crystal	symmetry	case	theory	remark	Re 4f XPS chemical shift vs. Re on the Mo site (q = +1) [eV]	Re 4f initial-state CLS vs. Re_Mo (q = +1) [eV]	final-state screening term in ΔE_B(Re 4f) relative to Re_Mo(q = +1) [eV]
2H-moly disulfide	P6_3/mmc	complex formed by a Re atom occupying a Mo lattice site and a Mo monovacancy, 2H polytype, at the measured lattice, charge -1, atom: Re with 6 S at 2.36 to 2.39 Å, part of the defect	r2SCAN ΔSCF	such values missed their lab check, which had only other elements; the frozen core may make Re's shifts too large	-1.42	-1.36	-0.06